First-principles data

crystal, space group, system, theory, remark, ε(0)
tetragonal ordered MgSn0.5Si0.5N2, No. 121, -, DFT (r2SCAN), -, 8.9
trigonal Ag2SnF6, No. 162, on the lattice of Na2SnF6, SG4, doubtful, 7.5